DFT results

m-HfO2, complex of an interstitial N atom and Si substituting for Hf, charge 0, spin 1/2, about C1 symmetry, nucleus: Hf with 7 O at 2.00 to 2.19 Å, 3.07 Å from the atom with the most spin | DD-PBE0 on HSE06 geometries (remark: this charge is never the stable one) | net unpaired spin inside the atomic Voronoi polyhedron 0.009 electrons
4H-SiC, interstitial W atom, 4H polytype, charge +1, spin 1/2, about C3v symmetry, nucleus: Si with 4 C at 1.83 to 1.88 Å, 3.99 Å from the atom with the most spin, mean of 3 alike | PBEsol on HSE06 geometries | net unpaired spin inside the atomic Voronoi polyhedron 0.008 electrons
diamond cubic Si [Fd-3m], interstitial Sc, charge +2, spin 1/2, about C3v symmetry, nucleus: Sc with 10 Si at 2.49 to 2.83 Å, part of the defect and with the most spin | HSE06 | net unpaired spin inside the atomic Voronoi polyhedron 0.350 electrons | s-orbital spin population in the atom's PAW sphere 0.005 electrons | integrated p spin density inside the atomic PAW sphere 0.007 electrons | integrated d spin density inside the atomic PAW sphere 0.303 electrons
α-quartz SiO2, complex of interstitial O and C substituting for Si, charge +1, spin 1/2, about C1 symmetry, nucleus: Si with 4 O at 1.59 to 1.71 Å, 2.44 Å from the atom with the most spin | PBEsol on HSE06 geometries | net unpaired spin inside the atomic Voronoi polyhedron 0.006 electrons
β-Si3N4 [P63/m], Ti on Si's site next to interstitial H, charge 0, spin 1/2, about Cs symmetry, nucleus: Si with 4 N at 1.69 to 1.76 Å, 2.96 Å from the atom with the most spin, mean of 2 alike | DD-PBE0 on HSE06 geometries | net unpaired spin inside the atomic Voronoi polyhedron 0.009 electrons
zinc-blende GaAs [F-43m], Ga on As's site, charge +1, spin 3/2, about Td symmetry, nucleus: Ga with 4 As at 2.45 to 2.47 Å, 6.21 Å from the atom with the most spin, mean of 12 alike | DD-PBE0 on HSE06 geometries (remark: the ground state is unsure) | net unpaired spin inside the atomic Voronoi polyhedron 0.019 electrons
zinc blende Si0.5Ge0.5, interstitial Fe atom, an ordered alloy, charge +1, spin 3/2, about C3v symmetry, nucleus: Si with 4 Ge at 2.38 to 2.44 Å and 1 Fe at 2.50 Å, 2.5 Å from the atom with the most spin | PBEsol on HSE06 geometries | net unpaired spin inside the atomic Voronoi polyhedron 0.038 electrons
InGaZnO4 [P2/m, No. 10], Mn substituting for Ga, Ga and Zn ordered in rows, charge +2, spin 1, about Cs symmetry, nucleus: Mn with 5 O at 1.67 to 2.09 Å, part of the defect and with the most spin | PBEsol on HSE06 geometries | net unpaired spin inside the atomic Voronoi polyhedron 1.709 electrons